Calculated properties

At the PBEsol level, CaBi in P63/mmc shows a square-wire resistivity ρ (w = 8 nm, T = 300 K) of 10.0 μΩ·cm.
At the PBEsol level, LuAlC in Cmcm shows a square-wire resistivity ρ (w = 8 nm, T = 300 K) of 36.0 μΩ·cm.
At the PBEsol level, KMg2In4 in P4/mmm shows a square-wire resistivity ρ (w = 8 nm, T = 300 K) of 16.2 μΩ·cm.
At the PBEsol level, Hf2WTc2Os in P4/mmm shows a square-wire resistivity ρ (w = 8 nm, T = 300 K) of 24.2 μΩ·cm.